We ran DFT-PBEsol on Zn substitution for Si at the Σ11 (113)[1-10] symmetric tilt GB in fluorite CoSi2 (area per solute atom of 0.94 nm²) (remark: not checked against measurements) and found that its segregation energy at the most stable site, relative to a substitutional site in bulk CoSi2 (negative = favorable segregation) is -0.97 eV.